Calculated properties

Formula	Space group	Case	Method	Remark	Bulk modulus B0 [GPa]	lab value
ordered Hg0.5Zn0.5S	P6_3mc	constrained to the HgZnSe2 lattice	PET-OMat-S (machine-learned potential)	-	26	-
intermetallic Eu4MgIn3	R-3m	constrained to the Ca4MgIn3 lattice	PET-OMat-S (machine-learned potential)	-	40	-
intermetallic PtCu	Pmmn	-	DFT (PBEsol)	-	218	-
Al3InBSb5	R3m	-	PET-MAD-S 1.6 (machine-learned potential)	-	53	-
titanium sulfide (TiS2)	Pa-3	-	GFN1-xTB (tight binding)	-	96	TiS2 (P-3m1): bulk modulus = 45.9 GPa
intermetallic W2CrMn	Fm-3m	-	SevenNet-l3i5 (machine-learned potential)	-	262	-
intermetallic Ta2Mn	I4/mmm	-	vdW-DF-cx	-	250	-
iron gallium germanide (Fe5Ga2Ge)	I4/mmm	-	SevenNet-0 (machine-learned potential)	-	163	-
MgNi2Ga	Pm-3m	-	MACE-MPA-0 (machine-learned potential)	-	109	-
TiWS3Se	P3m1	-	rVV10	-	52	-
intermetallic Ti4TaAl5	P4/mmm	-	MACE-MPA-0 (machine-learned potential)	-	136	-
TaRu4Al3	P4/mmm	-	r2SCAN meta-GGA	-	238	-
hafnium chromium aluminum carbide (HfCr3Al2C2)	P3m1	-	DFT (PBEsol)	-	179	-
intermetallic Hf5Fe4Ga	P4/mmm	-	DFT-LDA	-	179	-
SrCdO2	P4/mmm	-	r2SCAN meta-GGA	-	113	-
intermetallic VFe3	Pm-3n	-	PET-OMat-S (machine-learned potential)	-	193	-
Sr2TeI2	R-3m	-	r2SCAN+D3(BJ)	-	16	-
Sr2CdH6	P-3m1	on the lattice of Sr2MgH6	r2SCAN meta-GGA	-	58	-
copper aluminum titanium selenide (CuAlTiSe4)	I-4	-	DFT (PBEsol)	-	35	-
lanthanum yttrium lutetium oxide (La2Y3LuO9)	P3m1	-	SevenNet-l3i5 (machine-learned potential)	-	129	-
intermetallic CrZn	P4/nmm	-	r2SCAN meta-GGA	-	160	-
CrHf4CN4	I4mm	-	SevenNet-l3i5 (machine-learned potential)	-	258	-
indium lead carbide (In2PbC)	P6_3/mmc	constrained to the In2SnC lattice	DFT (PBEsol)	-	87	-
Y4Ag2ZnGa	R-3m	-	DFT (PBEsol)	-	73	-
intermetallic TaRuFeIn	F-43m	-	AM05	-	233	-
intermetallic CdCrRh2	P4/mmm	-	HSE06 hybrid DFT	doubtful: a missing or small moment may come from starting with too little spin, or none	200	-
intermetallic Nb8Re	I4/mmm	-	GFN1-xTB (tight binding)	-	103	-
Co3NP	Cmcm	-	DFT (PBEsol)	-	279	-
CuC2N3	Cmcm	-	MACE-MPA-0+D3(BJ) (machine-learned potential)	doubtful: it relaxed to a cell whose proportions differ from the given one's by over 8%	33	-
LiSbS	P2_1/m	-	DFT-LDA	-	35	-
Sc2Ni2Ge3	Cmcm	-	PET-OMat-S (machine-learned potential)	-	115	-
aluminum bismuth selenide (AlBi2Se4)	R-3m	constrained to the InBi2Se4 lattice	rVV10	-	25	-